DFT results

Within rev-vdW-DF2 on r²SCAN+rVV10 geometries, the reaction Si-H + H2S → Si-SH + H2 of one molecule with one Si-H bond in amorphous hydrogenated silicon with 10 at.% hydrogen content (simulated as H12Si108) (at one typical 1.49 Å bond, attacked Si bonded to 2 H and 2 Si, leaving H bonded to 1 Si) (remark: barely checked against measurements; a learned potential made the glass; some cells of the glass have a lower form; probably about 0.2 eV too low, to judge by coupled cluster on molecules) is found to have a barrier height ΔE‡ relative to the infinitely separated molecule and glass of 1.54 eV. Within harmonic transition-state theory on r²SCAN+rVV10//rev-vdW-DF2, the reaction CHCHCHCHCHCH* → CHCHCHCHCHC* + H* on Pt(111) (remark: the same calculation in rev-vdW-DF2 missed its lab check on barriers) is found to have a log10(k1/s⁻¹), forward step, T = 200 °C of 7.6, a log10(k1/s⁻¹), forward step, T = 300 °C of 8.5, a log10(k1/s⁻¹), forward step, T = 400 °C of 9.2 and a log10 of the reverse rate constant in s⁻¹ at 300 °C, per site at unit coverages of 5.3. The etch reaction CaO(s) + 2 HCl(g) + TMEDA(g) → CaCl2(TMEDA)(g) + H2O(g) (TMEDA = tetramethylethylenediamine) of solid CaO in Fm-3m was studied in ωB97M-V//r²SCAN+rVV10 (remark: only r2SCAN+rVV10 has a lab check's verdict), where its overall ΔE per removed atom equals -1.16 eV. Within PBEsol ΔSCF on r²SCAN geometries, the S–Si complex (S_C–Si_C) in 4H-carborundum (4H polytype, charge +2, on the C site with 4 Si at 1.89 Å, atom: S with 4 Si at 2.16 to 2.21 Å, part of the defect) (remark: such values missed their lab check, which had only other elements) is found to have a S 2p core-level shift with respect to S_C in the +2 charge state of -0.08 eV. an additional F atom in a-Ru70Ta30 (averaged over cells, 50% occupancy of the most stable site in equilibrium with ideal F2 gas) was studied in RPBE on rescaled r²SCAN geometries (remark: not checked against measurements; the glass itself settled at a site, which makes this unsure; a most stable site has a host atom moved to another place, and a lower one may have been missed; a learned potential made the glass), where its log₁₀ P (gas pressure P in bar) at 25 °C equals -36.1, its log₁₀ P (gas pressure P in bar) at 100 °C equals -27.2 and its log₁₀ P (gas pressure P in bar) at 400 °C equals -11.4. N incorporated on the O sublattice (N_O) in polar orthorhombic hafnium dioxide in No. 29 (O sublattice position coordinated by 3 Hf atoms, mean separation 2.10 Å, total spin magnetization 1 μB (charge state +2), 0 μB (charge state +1), metastable state of the +2 defect) was studied in DD-r²SCAN, where its mass-weighted lattice relaxation ΔQ between the +2 and +1 charge states equals 3.27 amu^½ Å and its maximum ionic displacement between the +2 and +1 charge states equals 0.25 Å. An O atom (bonded to 1 Ga and 2 Zn; 1.93 Å from the defect) at an O vacancy (charge +2; the missing O was bonded to 1 In and 3 Zn; nearest metals Zn at 1.9 Å, Zn at 2.4 Å, Zn at 2.4 Å, In at 2.6 Å and Zn at 3.1 Å) in amorphous multicomponent oxide with In, Ga and Zn cations in a mole ratio of 2:1:2 was studied in r2SCAN (remark: not checked against measurements; a learned potential made the glass; without the cell's charged background, about 0.2 eV higher per unit of positive charge; with the core hole its sign may differ), where its O 1s binding energy shift in the initial-state approximation, relative to the O mean in the pristine film equals -0.17 eV and its initial-state ΔBE(O 1s) vs. the same atom without the defect equals -0.10 eV. An O atom (bonded to 1 In, 1 Ga and 1 Zn; 3.11 Å from the defect) at an O vacancy (charge 0; the missing O was bonded to 2 In and 1 Ga; nearest metals Zn at 1.5 Å, Ga at 1.8 Å, In at 2.2 Å, In at 2.4 Å and In at 3.7 Å) in amorphous In-Ga-Zn oxide (In:Ga:Zn = 1:2:1) was studied in r2SCAN (remark: not checked against measurements; a learned potential made the glass; with the core hole its sign may differ), where its O 1s binding energy shift in the initial-state approximation, relative to the O mean in the pristine film equals -0.22 eV and its initial-state ΔBE(O 1s) vs. the same atom without the defect equals 0.11 eV. Within rev-vdW-DF2, the conversion of adsorbed Ir(CH2CHCHCH2) and adsorbed oxygen into adsorbed Ir(CH2CHCHCH) and adsorbed OH on Ir(100) (remark: this method missed its lab check) is found to have a barrier height from the separately adsorbed reactants of 1.07 eV. The band of the rock of CH3 bonded to Si (mixed with the antisymmetric Si-C stretch of CH3 bonded to Si; the 2nd highest in wavenumber of 4 such; one mode per cell) at the reacting site after the step SiMe3Cl → SiMe3* + Cl* on bare α-Al2O3(0001) (1.4 nm² cell) was studied in r²SCAN+rVV10 (remark: such values missed their lab check in r2SCAN+rVV10; other bonds also changed, which the equation doesn't show; the product may have lower forms), where its wave number (harmonic) equals 797 1/cm. the reaction Al(Me-amd)(CH3)2* → Al(Me-amd)(CH3)* + CH3* on Al-terminated NiAl(100) (Me-amd: N,N'-dimethylacetamidinate) was studied in RPBE//rev-vdW-DF2 (remark: this method puts whole depositions too far uphill), where its energy of reaction with all species adsorbed separately equals -0.77 eV. Within r²SCAN-D4//ωB97X-D3(BJ), the gas-phase dissociative electron attachment e⁻ + Cr(CO)5(NCMe) → Cr(CO)4(NCMe)⁻ (rearranged) + CO (NCMe: acetonitrile) (remark: not checked against measurements; the double hybrid and the other functionals disagree) is found to have a thermodynamic threshold energy at 0 K of 0.14 eV. Within HSE06 ΔSCF on r²SCAN geometries, the Ag–vacancy complex (Ag_Cd–V_Te) in CdTe (cadmium(II) telluride) (charge +1, atom: Te with 1 Ag at 2.71 Å and 3 Cd at 2.80 to 2.82 Å, 2.7 Å from the defect) (remark: such values missed their lab check, which had only other elements) is found to have an EB(Te 3d) − EB(Te 3d, perfect crystal) of 0.02 eV. An O atom (in C12H27HfO3; bonded to C and Hf; one of 3 alike) of reacted Hf(OtBu)4 (split into C12H27HfO3 (on O) and C4H9O (on Mo)) on Mo(110)-(2×1) with 0.5 ML of O in threefold hollow sites (adsorbed at an areal density of 0.55/nm²) was studied in PBEsol ΔSCF on r²SCAN+rVV10 geometries (remark: not checked against measurements; other products may be lower), where its core-level O 1s binding-energy shift (relative to O bonded to C and Hf in gaseous Hf(OtBu)4, after adding the adsorbate-free surface's work function) equals -0.23 eV. Within HISS, an O vacancy near the interface of orthorhombic HfO2(100) on amorphous SiO2 (0.4 Å into the orthorhombic HfO2 from interface 2, at a site bonded to 2 Hf) (remark: one site in one model; a metastable level in HSE06; the same calculation in HSE06 missed its lab check) is found to have a (+2/+1) charge transition level above the VBM of orthorhombic HfO2 of 5.31 eV, a (+1/0) charge transition level above the VBM of orthorhombic HfO2 of 5.27 eV, a (0/-1) charge transition level above the VBM of orthorhombic HfO2 of 6.18 eV and a (-1/-2) charge transition level above the VBM of orthorhombic HfO2 of 5.99 eV. Within LDA, wurtzite AlN with P on 4.17% of the anion sites (stress-free, Al48P2N46 cell, uniform polarization reversal through the layered hexagonal structure) (remark: the same calculation in r2SCAN+rVV10 missed its lab check; real films switch at far lower fields) is found to have an Ec (intrinsic, max. path slope, forward) of 33.1 MV/cm and a theoretical intrinsic coercivity from the steepest slope of the polarization-reversal path, backward of 33.1 MV/cm. the reaction Cu(hfac)* + H* → Cu* + Hhfac* on Al/Cu-terminated θ-CuAl2(101) (Hhfac: hexafluoroacetylacetone (enol), hfac: hexafluoroacetylacetonate) was studied in harmonic transition-state theory on optB88-vdW//rev-vdW-DF2 (remark: the same calculation in rev-vdW-DF2 missed its lab check on barriers; the saddle is only one stage's, and another may be higher; a lower path, on which other bonds change too, may exist; the barrier may be far too high, as the path may not begin at the reactant's lowest pose; DFT didn't follow the whole path), where its log₁₀(k1/s⁻¹), forward step, per site with θ = 1 for each adsorbed reactant, T = 200 °C equals -8.9, its log₁₀(k1/s⁻¹), forward step, per site with θ = 1 for each adsorbed reactant, T = 300 °C equals -5.1, its log₁₀(k1/s⁻¹), forward step, per site with θ = 1 for each adsorbed reactant, T = 400 °C equals -2.4 and its log10 of the reverse rate constant in s⁻¹ at 300 °C, per site at unit coverages equals 0.4. atomic Ta adsorbed on Al-terminated Al3Ta(110) precovered with 8.6 F per nm² (1.4 nm² cell) was studied in rev-vdW-DF2 (remark: the surface itself rearranges), where its net Bader charge of the adsorbate equals 0.67 e, its ΔWF on adsorption equals -0.40 eV and its maximum harmonic vibrational wavenumber of the adsorbate equals 177 1/cm. An ordered monolayer of the carboxylic acid C7H6O2 (R-COOH → RCOO* + ½ H2, R = phenyl) on bare Pd(111) substrate (grafting density 3.81 molecules/nm², 2 per simulation cell) was studied in rev-vdW-DF2 (remark: this kind of calculation missed its lab check; r2SCAN+rVV10's magnetism here may be an artefact), where its film thickness from the topmost atom of the uncoated substrate to the topmost atom of the monolayer, ignoring hydrogen equals 6.9 Å. Within PBEsol, the band of the rock of OH2 bonded to La (mixed with the wag of OH2 bonded to La; one mode per cell) at the reacting site after the step La-O-H* + Hf(NMe2)4 → La-O-Hf(NMe2)3* + HNMe2 (earlier: LaCp3 binds at O-H and loses Cp as CpH, then H2O replaces the grafted group's Cp with OH, releasing CpH (twice)) on hydroxylated (101) face of α-cristobalite SiO2 with 4.9 OH nm⁻² present as single silanols (A_cell = 1.6 nm²) (remark: such values missed their lab check in r2SCAN+rVV10; another conformer than in r2SCAN+rVV10; other bonds also changed, which the equation doesn't show; the product may have lower forms) is found to have a wave number (harmonic) of 884 1/cm. Re incorporated on the Bi sublattice (Re_Bi) in rhombohedral bismuth(III) telluride in No. 166 was studied in DD-RSH-CAM, where its shortest Re–Te separation, defect charge +1 equals 2.75 Å, its Δr(Re) from the lattice site, q = +1 equals 0.28 Å, its shortest Re–Te separation, defect charge 0 equals 2.73 Å and its Δr(Re) from the lattice site, q = 0 equals 0.28 Å. The reaction W-O + H2O → W-OH + H-O of one molecule with one W-O bond in amorphous WO3 network (typical W–O site, d = 1.69 Å, attacked W coordinated by 5 O, leaving O coordinated by 1 W) was studied in transition-state theory on r²SCAN+rVV10 (remark: not checked against measurements; a learned potential made the glass; its cells are open ones, with large voids; the search is unsure in glasses with a metal; the attacked bond doesn't fully break; no tunnelling or back reaction), where its log10 rate coefficient (s⁻¹, molecule already at the bond, 400 °C) equals 6.2, its log10 per-bond rate (s⁻¹, equilibrated with 1 bar of gas, 400 °C) equals 2.9, its log10 rate coefficient (s⁻¹, molecule already at the bond, 900 °C) equals 9.0 and its log10 per-bond rate (s⁻¹, equilibrated with 1 bar of gas, 900 °C) equals 4.0. Within r²SCAN+rVV10, an α-In2Se3-type In2Se2Te monolayer ordered Se-In-Te-In-Se upward (polar initial geometry, 4-coordinated metal lower and 6-coordinated metal upper, then relaxed) (remark: not checked against measurements; another form is lower than the polar one) is found to have an absolute Γ-point VBM position (referenced to the vacuum above) of -5.885 eV and a conduction band edge at Γ with respect to the vacuum level above the slab of -5.587 eV. Within r²SCAN+rVV10, Zr adatom on free-standing 1L 1H-MoSe2 with a V_Mo + 3V_Se defect complex of adjacent sites, cut from the upper face (remark: not checked against measurements; leaving the opening costs more) is found to have an Eb(top→bottom) through the sheet, referenced to the landing site of 1.20 eV and a permeation barrier through the sheet from the lower side, relative to the adsorption site where the atom lands of 1.20 eV. Diffusion of interstitial O in Re (rhenium) in No. 194 (rate-limiting transition state for 3D diffusion, O adjacent to 4 Re) was studied in r2SCAN, where its lower vibrational energy ħω of O perpendicular to the migration path (host atoms fixed) equals 72 meV and its higher O vibrational frequency ħω normal to the jump path in a rigid host lattice equals 85 meV. A Zn atom (neighbours O at 1.97, 1.99 and 2.00 Å; H at 1.58 Å; nearest metal Zn at 2.91 Å; 1.58 Å from the defect) at an O vacancy holding one H (charge -1; as H on metal; the missing O was bonded to 1 In, 1 Ga and 2 Zn; nearest metals In at 1.7 Å, Zn at 2.1 Å, Zn at 2.2 Å, Ga at 2.6 Å and Ga at 3.5 Å) in amorphous multicomponent oxide with In, Ga and Zn cations in a mole ratio of 1:1:2 was studied in LAK on r²SCAN geometries (remark: such values missed their lab check; a learned potential made the glass; metals trap two of the electrons, and in HSE06 such forms are almost never as stable as charge +1), where its zinc-67 quadrupolar coupling C_Q equals -19.0 MHz and its EFG tensor asymmetry equals 0.23. Within r²SCAN+rVV10, the ligand transfer F* + TiCl4 → Cl* + TiFCl3, which hands Cl to the added Zn atom (originally bonded to 5 F) on ZnF2(110) with one added ZnF2 unit (A = 1.65 nm² per surface cell) (remark: not checked against measurements) is found to have an energy of the most stable bound configuration located relative to reactants at infinite separation of -1.93 eV. Within LAK on r²SCAN geometries, an O atom (bonded to 2 Ga and 1 Zn; 3.88 Å from the defect) at interstitial H (charge -1; as a hydroxyl; nearest metals Ga at 2.3 Å, Zn at 2.3 Å, Zn at 2.6 Å, Zn at 2.7 Å and Zn at 2.8 Å) in amorphous In-Ga-Zn oxide (In:Ga:Zn = 1:3:6) (remark: such values missed their lab check; a learned potential made the glass; metals trap two of the electrons, and in HSE06 such forms are almost never as stable as charge +1) is found to have a C_Q(¹⁷O) of 3.96 MHz. Within RPBE ΔSCF on r²SCAN+rVV10 geometries, a surface Ni atom (bonded to 4 Si, and to Cl of the adsorbate; 0.2 Å above the adsorbate-free surface's top heavy atom) beside intact adsorbed SiMe2Cl2 on clean NiSi(010) (Pnma setting, b the shortest axis) (adsorbed at an areal density of 0.89/nm²) (remark: its lab check passed, but had no case like this; the thin slab distorts; the surface is metastable, as it has a lower form; its calibration, in a metal, may not carry over; at best metastable, as a reacted form is lower) is found to have a binding energy of the Ni 2p3/2 photoemission line (zero at the Fermi level, calibrated using one measured line) of 852.83 eV. The etch step (*Si)GeF3 → *SiF + GeF2(g) (GeF2 leaving) on (111) surface of silicon with every outermost atom terminated by a single hydrogen atom (1.15 nm² slab model) was studied in r²SCAN+rVV10, where its change in outward dipole moment per cell from the initial surface to the transition state equals 0.01 e Å, its Hirshfeld atomic charge q(Si) of the reacting atom at the TS equals 0.10 e, its Hirshfeld atomic charge q(Ge) of the reacting atom at the TS equals 0.46 e, its Hirshfeld atomic charge q(F) of the reacting atom at the TS equals -0.17 e and its shift in the out-of-plane dipole per cell relative to the pre-step surface (positive toward vacuum, after reaction and loss of any volatile product) equals 0.45 e Å. rocksalt-structured Al0.67Sc0.33N with 4.17% of its cation sites taken by Zn and 4.17% by Hf (zero pressure, one Al28Sc16Hf2Zn2N48 SQS) was studied in LDA (remark: the same calculation in r2SCAN+rVV10 missed its lab check), where its energy referenced to the wurtzite polymorph equals 2.9 meV per formula unit. the reaction CH2C(O)CHC(C)O* → CH2C(O)CHCO* + C* on Rh(100) was studied in RPBE//rev-vdW-DF2 (remark: not checked against measurements), where its energy of reaction with all species adsorbed separately equals -0.67 eV.